DFT results

Si (elemental silicon), substitutional Bi dopant complexed with a substitutional Zn dopant, q = -1 by r²SCAN (remark: such values missed their lab check; one k-point can split like atoms by about 0.3 eV; the frozen core may make Si's shifts 10 to 20% too large) → initial-state E_B(defective) − E_B(pristine) for Si 2p, averaged over 3 atoms 2.8 Å from the defect center -0.94 eV, initial-state E_B(defective) − E_B(pristine) for Si 2p, averaged over 3 atoms 3.4 Å from the defect center -0.15 eV, initial-state E_B(defective) − E_B(pristine) for Si 2p, averaged over 2 atoms 4.0 Å from the defect center -0.34 eV, initial-state E_B(defective) − E_B(pristine) for Si 2p, averaged over 5 atoms 4.2 Å from the defect center -0.21 eV, initial-state E_B(defective) − E_B(pristine) for Si 2p, averaged over 3 atoms 4.6 Å from the defect center -0.39 eV